- RhPdIn2 (space group Fm-3m): DFT-PBEsol formation enthalpy -0.46 eV atom⁻¹
- Ge5S2Se3 (space group I4/mmm): DFT-r2SCAN formation enthalpy -0.13 eV atom⁻¹
- Sn2Ge11Si (space group R3m): DFT-r2SCAN formation enthalpy 0.07 eV atom⁻¹
- TiNb2Pb3O9 (space group P-3m1): DFT-r2SCAN formation enthalpy -2.30 eV atom⁻¹
- Pt2V2Se5Te3 (space group P3m1): r²SCAN+rVV10 formation enthalpy -0.50 eV atom⁻¹
- SnCs2IClBr2 (space group Pm): DFT-PBEsol formation enthalpy -1.37 eV atom⁻¹
- CuNi2IO6 (space group R3): vdW-DF2 (remark: doubtful: it includes the strain energy of another functional's geometry) formation enthalpy -0.65 eV atom⁻¹
- RhCaSr2S6 (space group P21/c): DFT-PBEsol formation enthalpy -1.31 eV atom⁻¹
- Pd2CuAl4 (space group R-3m): DFT-r2SCAN formation enthalpy -0.62 eV atom⁻¹
- Cu2Zn2SSe3 (space group Cmmm): DFT-PBEsol formation enthalpy -0.25 eV atom⁻¹
- PdS2I6 (space group P-1): r²SCAN+rVV10 (remark: doubtful: it includes the strain energy of another functional's geometry) formation enthalpy -0.30 eV atom⁻¹
- La2NSF (space group C2/m): PET-MAD-S 1.6 (machine-learned potential) formation enthalpy -2.78 eV atom⁻¹